Co on the Sn site in rutile tin(IV) oxide in P4_2/mnm (charge 0, spin 1/2, about D2h symmetry, nucleus: Sn with 6 O at 2.06 to 2.07 Å, 5.74 Å from the atom with the most spin, mean of 8 alike) was studied in HSE (remark: the isotropic part lacks core polarization), where its isotropic ¹¹⁹Sn hyperfine coupling constant A_iso equals -3.91 MHz and its axial component b of the tin-119 hyperfine tensor (A∥ = A_iso + 2b) equals -0.11 MHz.